Calculated properties

Task: estimate the SOGGA result for Li3NbS2Se2 [Cmm2] (-1.6% biaxial strain in the (100) plane).
Answer: theoretical minimum direct band gap 2.757 eV